Calculated properties

According to ωB97M-V//ωB97X-D3(BJ), gaseous Zn(CH2Ph)Cl (name: (benzyl)chlorozinc) (remark: not checked against measurements) has an adiabatic IP of 8.17 eV, an adiabatic electron affinity (AEA) of 0.53 eV and an anion VDE of 1.60 eV.
At the r2SCAN-D4//ωB97X-D3(BJ) level, gaseous ZrS (name: zirconium monosulfide) (remark: not checked against measurements; a ground state's spin is unsure) shows an adiabatic IP of 6.91 eV, a vertical EA of 1.20 eV and an adiabatic electron affinity (AEA) of 1.30 eV.
At the B2GP-PLYP-D3(BJ)//ωB97X-D3(BJ) level, gaseous MoCl5(SMe2) (name: pentachloro(dimethyl sulfide)molybdenum) (remark: not checked against measurements; a ground state's spin is unsure) shows an adiabatic IP of 8.15 eV.
According to ωB97M-V//ωB97X-D3(BJ), gaseous Ni(PH3) (name: (phosphine)nickel) (remark: not checked against measurements; unsure, as CCSD(T) disagrees) has an adiabatic IP of 5.92 eV.
According to r2SCAN-D4//ωB97X-D3(BJ), gaseous Se(SH) (name: (sulfanyl)selenium) (remark: not checked against measurements; a ground state's spin is unsure) has an adiabatic IP of 9.04 eV.
According to B2GP-PLYP-D3(BJ)//ωB97X-D3(BJ), gaseous Ga(NHMe)3 (name: tris(methylamido)gallium) (remark: not checked against measurements) has an adiabatic IP of 7.86 eV.
At the ωB97M-V//ωB97X-D3(BJ) level, gaseous HfF3(NHMe2) (name: (dimethylamine)trifluorohafnium) (remark: not checked against measurements) shows an adiabatic IP of 5.46 eV.
At the B2GP-PLYP-D3(BJ)//ωB97X-D3(BJ) level, gaseous ZnMeI (name: iodo(methyl)zinc) (remark: not checked against measurements) shows an adiabatic IP of 9.26 eV and an adiabatic electron affinity (AEA) of 0.34 eV.
At the PBE0-D3(BJ)//ωB97X-D3(BJ) level, gaseous HCO (name: formyl radical) shows an adiabatic IP of 8.40 eV.
At the B2GP-PLYP-D3(BJ)//ωB97X-D3(BJ) level, gaseous HfCl4(C2H4) (name: tetrachloro(ethylene)hafnium) (remark: not checked against measurements; DFT may falsely share the charge between the ion's pieces) shows an AIE (cation is a loosely bound fragment complex) of 9.81 eV.
According to ωB97M-V//ωB97X-D3(BJ), gaseous FeCl2(CO)2 (name: dicarbonyldichloroiron) (remark: not checked against measurements; a ground state's spin is unsure) has an adiabatic IP of 9.16 eV.
At the B2GP-PLYP-D3(BJ)//ωB97X-D3(BJ) level, gaseous Co(SiCl3)(CO) (name: carbonyl(trichlorosilyl)cobalt) (remark: not checked against measurements; spin-contaminated) shows an adiabatic ionisation potential (AIP) for forming the rearranged cation of 7.69 eV, an adiabatic electron affinity (AEA) of 2.01 eV and an anion VDE of 2.26 eV.